Simulation summary

formula	space group	system	theory	strain energy [meV atom⁻¹]	⟨σ$_∥$⟩ (tension positive) [GPa]
SnPbO$_3$	Amm2	+2.25% biaxial strain in (010), no Poisson relaxation	LDA	12.39	6.228